{"compound": "rhodochrosite (MnCO3)", "space_group": "R-3c", "system": "+2% uniaxial strain along [0001], other dimensions held", "method": "DFT-PBEsol", "electron effective mass [m₀]": 1.52}
{"compound": "ordered Ba0.5Sr0.5PF5", "space_group": "Imm2", "system": "on the lattice of BaSrB2F10", "method": "DFT-r2SCAN", "electron effective mass [m₀]": 1.50}
{"compound": "CsKReBr6", "space_group": "F-43m", "method": "DFT-r2SCAN", "remark": "not the ground state; doubtful", "electron effective mass [m₀]": 1.50}
{"compound": "Hf2TiGeO8", "space_group": "Cmmm", "method": "vdW-DF", "electron effective mass [m₀]": 0.89}
{"compound": "AgGaP2SeS5", "space_group": "P1", "method": "r2SCAN+D3(BJ)", "electron effective mass [m₀]": 0.35}
{"compound": "GaAl5P5As", "space_group": "P3m1", "method": "DFT (LDA)", "electron effective mass [m₀]": 0.33}
{"compound": "Cs2Te3", "space_group": "Cmc21", "system": "-1% uniaxial strain along [100]", "method": "SCAN", "electron effective mass [m₀]": 0.43}
{"compound": "Mg2Zn4SSe5", "space_group": "Cm", "method": "DFT-r2SCAN", "electron effective mass [m₀]": 0.17}
{"compound": "CsAgS3", "space_group": "C2/c", "method": "DFT-HSE06", "electron effective mass [m₀]": 0.55}
{"compound": "Sc2SeTe2", "space_group": "R3m", "system": "+2.4% biaxial strain in the (0001) plane, other dimensions held", "method": "r2SCAN+rVV10", "electron effective mass [m₀]": 0.69}
{"compound": "ScGaN2", "space_group": "P3m1", "system": "at 3 GPa", "method": "DFT-r2SCAN", "electron effective mass [m₀]": 0.22}
{"compound": "ilmenite-type ZnTiO3", "space_group": "R-3", "system": "+2% biaxial strain in the (0001) plane", "method": "mBJ", "electron effective mass [m₀]": 3.12}
{"compound": "C4H10", "space_group": "P21/c", "system": "at 2 GPa", "method": "mTASK", "electron effective mass [m₀]": 1.36}
{"compound": "Pb3Sb2O8", "space_group": "C2/m", "method": "DFT (LDA)", "electron effective mass [m₀]": 0.37}
{"compound": "BiOF", "space_group": "R-3m", "system": "+4.5% shear strain between [1-100] and [0001]", "method": "PBEsol+D3", "remark": "doubtful", "electron effective mass [m₀]": 0.55}
{"compound": "Cs2K4I5Br", "space_group": "Amm2", "system": "+1.8% shear strain between [001] and [010]", "method": "DFT-HSE06", "electron effective mass [m₀]": 0.37}
{"compound": "ordered Cd0.6Zn0.4Se0.6Te0.4", "space_group": "Cm", "method": "DFT-r2SCAN", "electron effective mass [m₀]": 0.10}
{"compound": "LiTiRhSn", "space_group": "F-43m", "method": "DFT (LDA)", "electron effective mass [m₀]": 0.87}
{"compound": "ordered Zn1.5Cd0.5GaNO2", "space_group": "P1", "method": "GLLB-SC", "electron effective mass [m₀]": 0.19}
{"compound": "Pb2Y2ZnW2O12", "space_group": "R-3", "system": "+1% biaxial strain in the (0001) plane", "method": "DFT-PBEsol", "electron effective mass [m₀]": 1.62}
{"compound": "BaSrGeS4", "space_group": "P21/m", "system": "-2.4% uniaxial strain along [100], other dimensions held", "method": "DFT-PBEsol", "electron effective mass [m₀]": 0.72}
{"compound": "ZnSc2SnO6", "space_group": "R3", "method": "MS-B86bl", "electron effective mass [m₀]": 0.45}
{"compound": "Na3TeF", "space_group": "Pm-3m", "system": "+1% biaxial strain in the (001) plane", "method": "DFT (LDA)", "electron effective mass [m₀]": 0.22}
{"compound": "MgO2", "space_group": "Pa-3", "method": "DFT-r2SCAN", "electron effective mass [m₀]": 2.02}